First-principles data

transition-state theory on rev-vdW-DF2 on r2SCAN+rVV10 geometries predicts that one H2 molecule in amorphous GeSe2 (remark: not checked against measurements; a learned potential made the glass; uncertain by an order of magnitude or more; a real film may be far more permeable) has a common logarithm of the infinite-dilution permeability in mol m⁻¹ s⁻¹ Pa⁻¹ at T = 25 °C (median of 5 supercells) of -19.3, a common logarithm of the infinite-dilution permeability in mol m⁻¹ s⁻¹ Pa⁻¹ at T = 200 °C (median of 5 supercells) of -16.9 and a common logarithm of the infinite-dilution permeability in mol m⁻¹ s⁻¹ Pa⁻¹ at T = 400 °C (median of 5 supercells) of -15.5.
transition-state theory on r2SCAN+rVV10 predicts that one Xe atom in TiSi2O6 in the amorphous state (at one cell's bottleneck, in a ring of 4 Ti, 4 Si and 8 O atoms, centred 1.75 Å from the nearest atom of the undisturbed glass, closest contact Xe to O 2.91 Å) (remark: not checked against measurements; a learned potential made the glass; bonds of the glass change; uncertain by an order of magnitude or more; a real film may be far more permeable) has a cell-specific log10 permeability (mol/(m s Pa), dilute gas, T = 25 °C) of -60.7, a cell-specific log10 permeability (mol/(m s Pa), dilute gas, T = 200 °C) of -43.6, a cell-specific log10 permeability (mol/(m s Pa), dilute gas, T = 400 °C) of -35.0 and a cell-specific log10 permeability (mol/(m s Pa), dilute gas, T = 900 °C) of -26.2.
transition-state theory on r2SCAN on r2SCAN+rVV10 geometries predicts that one N2 molecule in Y2Si2O7 in the amorphous state (remark: not checked against measurements; a learned potential made the glass; uncertain by an order of magnitude or more; a real film may be far more permeable; in some cells a lower path may be missing) has a common logarithm of the infinite-dilution permeability in mol m⁻¹ s⁻¹ Pa⁻¹ at T = 25 °C (median of 5 supercells) of -76.9, a common logarithm of the infinite-dilution permeability in mol m⁻¹ s⁻¹ Pa⁻¹ at T = 200 °C (median of 5 supercells) of -54.3, a common logarithm of the infinite-dilution permeability in mol m⁻¹ s⁻¹ Pa⁻¹ at T = 400 °C (median of 5 supercells) of -42.8 and a common logarithm of the infinite-dilution permeability in mol m⁻¹ s⁻¹ Pa⁻¹ at T = 900 °C (median of 5 supercells) of -31.1.
transition-state theory on r2SCAN+rVV10 gives one Cl2 molecule in GeS2 in the amorphous state (single-cell bottleneck, center-to-nearest-atom distance 1.91 Å in the pristine glass, closest approach 3.06 Å between Cl and S) (remark: not checked against measurements; a learned potential made the glass; may hold only below about 10^3 Pa; for the intact gas, which may also react with the glass; uncertain by an order of magnitude or more; a real film may be far more permeable) a cell-specific log10 permeability (mol/(m s Pa), dilute gas, T = 25 °C) of -30.2.
transition-state theory on r2SCAN+rVV10 gives one Ar atom in amorphous WO3 (at one cell's bottleneck, centred 2.92 Å from the nearest atom of the undisturbed glass, closest contact Ar to O 2.99 Å) (remark: not checked against measurements; a learned potential made the glass; its cells are open ones, with large voids; uncertain by an order of magnitude or more; a real film may be far more permeable) a cell-specific log10 permeability (mol/(m s Pa), dilute gas, T = 200 °C) of -12.7 and a cell-specific log10 permeability (mol/(m s Pa), dilute gas, T = 400 °C) of -12.9.
transition-state theory on r2SCAN+rVV10 predicts that one triplet O2 molecule in ZrSiO4 in the amorphous state (at one cell's bottleneck, in a ring of 3 Zr, 2 Si and 5 O atoms, centred 1.95 Å from the nearest atom of the undisturbed glass, closest contact O to O 2.35 Å) (remark: not checked against measurements; a learned potential made the glass; bonds of the glass change; the search can miss sites where the gas takes an electron or reacts; uncertain by an order of magnitude or more; a real film may be far more permeable) has a cell-specific log10 permeability (mol/(m s Pa), dilute gas, T = 25 °C) of -43.6, a cell-specific log10 permeability (mol/(m s Pa), dilute gas, T = 200 °C) of -33.3, a cell-specific log10 permeability (mol/(m s Pa), dilute gas, T = 400 °C) of -28.0 and a cell-specific log10 permeability (mol/(m s Pa), dilute gas, T = 900 °C) of -22.5.
transition-state theory on rev-vdW-DF2 on r2SCAN+rVV10 geometries gives one N2 molecule in Ga2O3 in the amorphous state (remark: not checked against measurements; a learned potential made the glass; for the intact gas, which may also react with the glass; uncertain by an order of magnitude or more; a real film may be far more permeable; in some cells one of the path's saddles is unconfirmed, so the barrier may be too low, or a lower path may be missing, or the barrier is only a lower bound for its path) a common logarithm of the infinite-dilution permeability in mol m⁻¹ s⁻¹ Pa⁻¹ at T = 25 °C (median of 5 supercells) of -87.3, a common logarithm of the infinite-dilution permeability in mol m⁻¹ s⁻¹ Pa⁻¹ at T = 200 °C (median of 5 supercells) of -60.9 and a common logarithm of the infinite-dilution permeability in mol m⁻¹ s⁻¹ Pa⁻¹ at T = 400 °C (median of 5 supercells) of -47.4.
transition-state theory on r2SCAN+rVV10 predicts that one H2O molecule in SnO2 in the amorphous state (remark: not checked against measurements; a learned potential made the glass; for the intact gas, which may also react with the glass; may be too low, as a cell with no path isn't counted; uncertain by an order of magnitude or more; a real film may be far more permeable; in some cells the barrier is only a lower bound for its path) has a log₁₀ P in mol/(m·s·Pa) at 200 °C (dilute gas, median over one cell) of -43.5 and a log₁₀ P in mol/(m·s·Pa) at 400 °C (dilute gas, median over one cell) of -35.5.
transition-state theory on r2SCAN on r2SCAN+rVV10 geometries predicts that one He atom in amorphous In2O3 (remark: not checked against measurements; a learned potential made the glass; uncertain by an order of magnitude or more; a real film may be far more permeable; in some cells a lower path may be missing) has a common logarithm of the infinite-dilution permeability in mol m⁻¹ s⁻¹ Pa⁻¹ at T = 25 °C (median of 5 supercells) of -45.9, a common logarithm of the infinite-dilution permeability in mol m⁻¹ s⁻¹ Pa⁻¹ at T = 200 °C (median of 5 supercells) of -34.0 and a common logarithm of the infinite-dilution permeability in mol m⁻¹ s⁻¹ Pa⁻¹ at T = 400 °C (median of 5 supercells) of -27.9.
transition-state theory on r2SCAN+rVV10 predicts that one He atom in MgAl2O4 in the amorphous state (remark: not checked against measurements; a learned potential made the glass; uncertain by an order of magnitude or more; a real film may be far more permeable) has a common logarithm of the infinite-dilution permeability in mol m⁻¹ s⁻¹ Pa⁻¹ at T = 25 °C (median of 5 supercells) of -40.7, a common logarithm of the infinite-dilution permeability in mol m⁻¹ s⁻¹ Pa⁻¹ at T = 200 °C (median of 5 supercells) of -30.7 and a common logarithm of the infinite-dilution permeability in mol m⁻¹ s⁻¹ Pa⁻¹ at T = 400 °C (median of 5 supercells) of -25.6.
transition-state theory on r2SCAN on r2SCAN+rVV10 geometries predicts that one Kr atom in amorphous InGaZnO4 (remark: not checked against measurements; a learned potential made the glass; uncertain by an order of magnitude or more; a real film may be far more permeable; in some cells a lower path may be missing, or the gas only turns or shifts at the saddle, or one of the path's saddles is unconfirmed, so the barrier may be too low) has a common logarithm of the infinite-dilution permeability in mol m⁻¹ s⁻¹ Pa⁻¹ at T = 25 °C (median of 5 supercells) of -101.2, a common logarithm of the infinite-dilution permeability in mol m⁻¹ s⁻¹ Pa⁻¹ at T = 200 °C (median of 5 supercells) of -69.2 and a common logarithm of the infinite-dilution permeability in mol m⁻¹ s⁻¹ Pa⁻¹ at T = 400 °C (median of 5 supercells) of -52.9.
transition-state theory on r2SCAN+rVV10 predicts that one H2O molecule in GeO2 in the amorphous state (single-cell bottleneck, center-to-nearest-atom distance 2.01 Å in the pristine glass, closest approach 1.93 Å between H and O) (remark: not checked against measurements; a learned potential made the glass; one of the path's saddles is unconfirmed, so the barrier may be too low; a lower path may be missing; uncertain by an order of magnitude or more; a real film may be far more permeable) has a cell-specific log10 permeability (mol/(m s Pa), dilute gas, T = 200 °C) of -14.3 and a cell-specific log10 permeability (mol/(m s Pa), dilute gas, T = 400 °C) of -14.6.